Calculated properties

At the DFT-r2SCAN level, a random alloy of Ru0.733Sc0.267Al in Pm-3m shows an enthalpy of formation of -0.64 eV per atom.
At the DFT-r2SCAN level, a random alloy of InxMn1−xN (x = 0.75) in P6_3mc shows an enthalpy of formation of -0.10 eV per atom.
According to r2SCAN+rVV10, a random alloy of CdxMn1−xSe (x = 0.75) in F-43m has an enthalpy of formation of -0.76 eV per atom.
According to r2SCAN+rVV10, triclinic Hg2NpO4 in P-1 has an enthalpy of formation of -1.83 eV per atom.
At the DFT-r2SCAN level, a random alloy of (BaxSr1−x)2In2O5 (x = 0.893) in Ima2 shows an enthalpy of formation of -2.32 eV per atom.
At the r2SCAN+rVV10 level, rhombohedral Nd4PmTm3Se8 in R-3m shows an enthalpy of formation of -2.08 eV per atom.
At the r2SCAN+U level, monoclinic LaMn7O12 shows an enthalpy of formation of -2.27 eV per atom.
At the DFT-r2SCAN level, a random alloy of BixEu1−xVO4 (x = 0.75) in I4_1/amd shows an enthalpy of formation of -2.33 eV per atom.
According to r2SCAN+U, a random alloy of NixMg1−xTa2O6 (x = 0.75) in P4_2/mnm has an enthalpy of formation of -2.90 eV per atom.
At the r2SCAN+rVV10 level, a random alloy of CdSn0.9Si0.1P2 in I-42d shows an enthalpy of formation of -0.17 eV per atom.
At the r2SCAN+rVV10 level, monoclinic Pb4O2SBr2 in C2/m shows an enthalpy of formation of -1.12 eV per atom.
At the r2SCAN+rVV10 level, Eu2TeBr2 in R-3m shows an enthalpy of formation of -2.14 eV per atom.
At the DFT-r2SCAN level, tetragonal SrCuF4 in I4/mcm shows an enthalpy of formation of -3.06 eV per atom.
At the DFT-r2SCAN level, MnPd12Ag3 in P4/mmm shows an enthalpy of formation of -0.12 eV per atom.
At the DFT-r2SCAN level, a random alloy of Gd0.25Ho0.75TaO4 in P2/c shows an enthalpy of formation of -3.57 eV per atom.
At the DFT-r2SCAN level, a random alloy of Cu2Zn0.5Fe0.5SiS4 in Pmn2_1 shows an enthalpy of formation of -0.62 eV per atom.